DFT results

Formula; Symmetry; Case; Method; Remark; Result
Rh2ZnGe; Fm-3m; (110) surface, 4.2 Å film; PET-MAD-S 1.6 (machine-learned potential); -; surface energy 1.5 J/m²
Nb2Pt3S8Se2; P-3m1; neutral Pt vacancy (next to 6 Se), 45-atom cell, from the pure elements; SevenNet-0 (machine-learned potential); doubtful: it includes the strain energy of another functional's geometry; formation energy 2.2 eV
SrCaGa4O8; No. 44; neutral Sr self-interstitial (Sr_i), 28-atom cell, from the pure elements; r2SCAN; -; formation energy -0.5 eV
BaAgCrTe3; No. 11; (010) surface plane, 8.5 Å film; HISS; -; largest spin moment on one atom 3.552 μB
Ba3Si2As4; C2/c; Sb substituting for As (next to 2 Si), 1 in 16; PBEsol; -; "calculated widest gap near the Fermi level 0.671 eV; calculated gap between filled and empty levels 0.671 eV"
Ta2WGe6; No. 21; Ga substitutional on Ge (Ga_Ge) (next to 5 Ge, 2 Ta and 3 W), 1 in 24; LDA; -; density of states within about 0.4 eV of the Fermi level 0.328 states/eV per atom
LaPtIn3; No. 107; -; PBEsol; -; density of states within about 0.4 eV of the Fermi level 0.459 states/eV per atom
MgVO3; Cmcm; (010) surface, 5.1 Å film; r2SCAN; -; electron affinity 3.2 eV